DFT results

amorphous oxide of In and Ga in the atomic ratio 1:2, O atom (bonded to 1 In and 2 Ga; 3.40 Å from the defect) at an O vacancy (charge +2; the missing O was bonded to 1 In and 2 Ga; nearest metals In at 2.4 Å, Ga at 2.5 Å, Ga at 2.6 Å, Ga at 2.8 Å and Ga at 3.2 Å)
functional: r2SCAN meta-GGA
remark: such values missed their lab check; a learned potential made the glass; includes a lasting rearrangement of the glass
¹⁷O QCC (C_Q): 2.25 MHz
asymmetry parameter of the nuclear quadrupole interaction: 0.19

amorphous In2O3, O atom (bonded to 4 In at 2.16 to 2.26 Å), defect-free, quenched sample 6
functional: r2SCAN with semicore states
remark: such values missed their lab check; a learned potential made the glass
¹⁷O QCC (C_Q): 0.92 MHz

amorphous indium gallium zinc oxide with an atomic ratio of In:Ga:Zn = 1:3:6, O atom (bonded to 1 Ga and 3 Zn at 1.88 to 2.10 Å) (the higher in coupling of 2 such), non-defective cell, melt-quench realization 8
functional: LAK on r2SCAN geometries
remark: such values missed their lab check; a learned potential made the glass
¹⁷O QCC (C_Q): 2.28 MHz

amorphous In-Ga-Zn oxide (In:Ga:Zn = 2:3:1), O atom (bonded to 1 In and 2 Ga; 3.94 Å from the defect) at an O vacancy (charge 0; the missing O was bonded to 2 In, 1 Ga and 1 Zn; nearest metals Zn at 1.4 Å, In at 1.8 Å, In at 2.3 Å, Ga at 2.7 Å and Ga at 3.8 Å)
functional: HSE06 on r2SCAN geometries
remark: such values missed their lab check; a learned potential made the glass
¹⁷O QCC (C_Q): 5.56 MHz

amorphous indium gallium zinc oxide with an atomic ratio of In:Ga:Zn = 5:1:3, O atom (bonded to 3 In and 1 Zn at 2.00 to 2.27 Å), non-defective cell, melt-quench realization 6
functional: LAK on r2SCAN geometries
remark: such values missed their lab check; a learned potential made the glass
¹⁷O QCC (C_Q): -2.07 MHz

am-Ga2O3, O atom (bonded to 3 Ga at 1.84 to 2.03 Å), non-defective cell, melt-quench realization 5
functional: LAK on r2SCAN geometries
remark: such values missed their lab check; a learned potential made the glass
¹⁷O QCC (C_Q): 5.33 MHz

amorphous indium gallium zinc oxide with an atomic ratio of In:Ga:Zn = 3:2:1, O atom (bonded to 3 In; 2.06 Å from the defect) at interstitial H (charge -1; as a hydroxyl; nearest metals Ga at 2.3 Å, Ga at 2.6 Å, Zn at 2.6 Å, Ga at 2.7 Å and In at 2.9 Å)
functional: LAK on r2SCAN geometries
remark: such values missed their lab check; a learned potential made the glass; it may ionize in a larger cell; metals trap two of the electrons, and in HSE06 such forms are almost never as stable as charge +1
¹⁷O QCC (C_Q): 4.18 MHz

amorphous oxide of In and Zn in the atomic ratio 1:3, O atom (bonded to 2 In and 2 Zn; 2.70 Å from the defect) at an O vacancy holding one H (charge -1; as H on metal; the missing O was bonded to 1 In and 3 Zn; nearest metals Zn at 1.3 Å, In at 2.0 Å, Zn at 2.1 Å, Zn at 2.3 Å and Zn at 3.1 Å)
functional: HSE06 on r2SCAN geometries
remark: such values missed their lab check; a learned potential made the glass; it may ionize in a larger cell; metals trap two of the electrons, and in HSE06 such forms are almost never as stable as charge +1; the sign means little, as η is near 1
¹⁷O QCC (C_Q): -2.77 MHz

amorphous indium gallium zinc oxide with an atomic ratio of In:Ga:Zn = 2:1:3, O atom (bonded to 2 Ga and 2 Zn; 3.49 Å from the defect) at interstitial H (charge -1; as a hydroxyl; nearest metals Zn at 2.5 Å, Zn at 2.6 Å, Zn at 2.6 Å, Ga at 2.7 Å and In at 2.7 Å)
functional: LAK on r2SCAN geometries
remark: such values missed their lab check; a learned potential made the glass; it may ionize in a larger cell; metals trap two of the electrons, and in HSE06 such forms are almost never as stable as charge +1
¹⁷O QCC (C_Q): -1.22 MHz

amorphous indium gallium zinc oxide with an atomic ratio of In:Ga:Zn = 1:4:1, O atom (bonded to 3 Ga; 3.48 Å from the defect) at an O vacancy holding two H (charge +2; as one H on metal and a hydroxyl; the missing O was bonded to 2 Ga and 1 Zn; nearest metals Ga at 1.9 Å, Ga at 2.2 Å, Zn at 2.6 Å, Ga at 3.0 Å and Ga at 3.6 Å)
functional: LAK on r2SCAN geometries
remark: such values missed their lab check; a learned potential made the glass
¹⁷O QCC (C_Q): 5.10 MHz

amorphous oxide of Ga and Zn in the atomic ratio 2:1, O atom (bonded to 1 Ga and 3 Zn; 3.31 Å from the defect) at interstitial H (charge -1; as a hydroxyl; nearest metals Ga at 2.5 Å, Ga at 2.5 Å, Ga at 2.6 Å, Ga at 3.0 Å and Ga at 3.1 Å)
functional: LAK on r2SCAN geometries
remark: such values missed their lab check; a learned potential made the glass; metals trap two of the electrons; includes a lasting rearrangement of the glass
¹⁷O QCC (C_Q): 2.81 MHz

amorphous In-Ga oxide (In:Ga = 1:5), O atom (bonded to 3 Ga at 1.88 to 1.95 Å), defect-free, quenched sample 4
functional: r2SCAN with semicore states
remark: such values missed their lab check; a learned potential made the glass
¹⁷O QCC (C_Q): 3.13 MHz

amorphous oxide of Ga and Zn in the atomic ratio 5:1, O atom (bonded to 2 Ga and 1 Zn; 3.08 Å from the defect) at an O vacancy (charge +2; the missing O was bonded to 3 Ga and 1 Zn; nearest metals Ga at 1.9 Å, Ga at 2.3 Å, Zn at 2.5 Å, Ga at 2.8 Å and Ga at 3.0 Å)
functional: LAK on r2SCAN geometries
remark: such values missed their lab check; a learned potential made the glass; includes a lasting rearrangement of the glass
¹⁷O QCC (C_Q): 4.44 MHz

amorphous InGaZnO4, O atom (bonded to 1 In, 1 Ga and 2 Zn; 3.50 Å from the defect) at an O vacancy with one H 4.0 Å away (charge -1; as H on metal; the missing O was bonded to 1 In, 1 Ga and 1 Zn; the metals nearest to the vacant site are Ga at 1.4 Å, In at 1.7 Å, Zn at 2.2 Å, Zn at 3.3 Å and In at 3.5 Å)
functional: r2SCAN meta-GGA
remark: such values missed their lab check; a learned potential made the glass; metals trap two of the electrons, and in HSE06 such forms are almost never as stable as charge +1
¹⁷O QCC (C_Q): 2.36 MHz
asymmetry parameter of the nuclear quadrupole interaction: 0.10

amorphous oxide of Ga and Zn in the atomic ratio 1:1, O atom (bonded to 3 Ga; 3.18 Å from the defect) at an O vacancy (charge 0; the missing O was bonded to 2 Ga and 1 Zn; nearest metals Ga at 1.5 Å, Ga at 1.7 Å, Zn at 2.5 Å, Ga at 3.5 Å and Ga at 3.8 Å)
functional: LAK on r2SCAN geometries
remark: such values missed their lab check; a learned potential made the glass; the sign means little, as η is near 1
¹⁷O QCC (C_Q): 3.23 MHz

amorphous In-Zn oxide (In:Zn = 5:1), O atom (bonded to 3 In and 1 Zn; 2.60 Å from the defect) at an O vacancy with one H 2.8 Å away (charge -1; as H on metal; the missing O was bonded to 2 In and 1 Zn; the metals nearest to the vacant site are In at 1.8 Å, Zn at 1.9 Å, In at 2.5 Å, Zn at 2.7 Å and In at 3.6 Å)
functional: HSE06 on r2SCAN geometries
remark: such values missed their lab check; a learned potential made the glass; it may ionize in a larger cell; metals trap two of the electrons, and in HSE06 such forms are almost never as stable as charge +1
¹⁷O QCC (C_Q): -1.26 MHz

amorphous oxide of In and Ga in the atomic ratio 3:1, O atom (bonded to 3 In and 1 Ga at 1.96 to 2.24 Å), non-defective cell, melt-quench realization 8
functional: r2SCAN with semicore states
remark: such values missed their lab check; a learned potential made the glass
¹⁷O QCC (C_Q): -3.09 MHz

amorphous oxide of In and Zn in the atomic ratio 1:1, O atom (bonded to 3 In; 3.16 Å from the defect) at an O vacancy with one H 3.4 Å away (charge -1; as H on metal; the missing O was bonded to 3 In and 1 Zn; the metals nearest to the vacant site are Zn at 1.6 Å, In at 1.9 Å, In at 1.9 Å, In at 2.8 Å and In at 3.4 Å)
functional: LAK on r2SCAN geometries
remark: such values missed their lab check; a learned potential made the glass; it may ionize in a larger cell; metals trap two of the electrons, and in HSE06 such forms are almost never as stable as charge +1
¹⁷O QCC (C_Q): 4.89 MHz

amorphous oxide of Ga and Zn in the atomic ratio 1:5, O atom (bonded to 1 Ga and 3 Zn; 2.60 Å from the defect) at interstitial H (charge -1; as H on metal; nearest metals Zn at 1.7 Å, Ga at 1.8 Å, Zn at 2.2 Å, Zn at 3.0 Å and Zn at 3.1 Å)
functional: r2SCAN meta-GGA
remark: such values missed their lab check; a learned potential made the glass; usually not the lowest form at this charge; the sign means little, as η is near 1
¹⁷O QCC (C_Q): -2.48 MHz
asymmetry parameter of the nuclear quadrupole interaction: 0.90

amorphous indium gallium zinc oxide with an atomic ratio of In:Ga:Zn = 2:1:2, O atom (bonded to 1 In and 2 Zn; 3.14 Å from the defect) at interstitial H (charge -1; as H on metal; nearest metals Zn at 1.6 Å, In at 2.1 Å, In at 2.6 Å, In at 3.0 Å and In at 3.4 Å)
functional: HSE06 on r2SCAN geometries
remark: such values missed their lab check; a learned potential made the glass; usually not the lowest form at this charge
¹⁷O QCC (C_Q): 5.38 MHz

amorphous indium gallium zinc oxide with an atomic ratio of In:Ga:Zn = 1:1:2, O atom (bonded to 1 Ga and 2 Zn; 3.35 Å from the defect) at interstitial H (charge -1; as a hydroxyl; nearest metals Ga at 2.3 Å, Ga at 2.4 Å, In at 2.8 Å, In at 2.8 Å and Zn at 2.9 Å)
functional: LAK on r2SCAN geometries
remark: such values missed their lab check; a learned potential made the glass; it may ionize in a larger cell; metals trap two of the electrons, and in HSE06 such forms are almost never as stable as charge +1; includes a lasting rearrangement of the glass
¹⁷O QCC (C_Q): 4.23 MHz

amorphous indium gallium zinc oxide with an atomic ratio of In:Ga:Zn = 3:1:1, O atom (bonded to 2 In, 1 Ga and 1 Zn; 3.59 Å from the defect) at an O vacancy holding two H (charge +2; as one H on metal and a hydroxyl; the missing O was bonded to 3 In and 1 Zn; nearest metals In at 2.1 Å, In at 2.2 Å, Zn at 2.7 Å, In at 2.7 Å and Zn at 2.9 Å)
functional: HSE06 on r2SCAN geometries
remark: such values missed their lab check; a learned potential made the glass
¹⁷O QCC (C_Q): 2.16 MHz

amorphous oxide of In and Zn in the atomic ratio 2:1, O atom (bonded to 4 Zn; 3.41 Å from the defect) at an O vacancy (charge 0; the missing O was bonded to 1 In and 3 Zn; nearest metals Zn at 1.9 Å, In at 2.2 Å, Zn at 2.3 Å, Zn at 2.3 Å and In at 3.3 Å)
functional: LAK on r2SCAN geometries
remark: such values missed their lab check; a learned potential made the glass; includes a lasting rearrangement of the glass
¹⁷O QCC (C_Q): -2.21 MHz

amorphous indium gallium zinc oxide with an atomic ratio of In:Ga:Zn = 5:1:6, O atom (bonded to 1 Ga and 3 Zn at 1.90 to 2.04 Å), non-defective cell, melt-quench realization 5
functional: LAK on r2SCAN geometries
remark: such values missed their lab check; a learned potential made the glass
¹⁷O QCC (C_Q): -2.35 MHz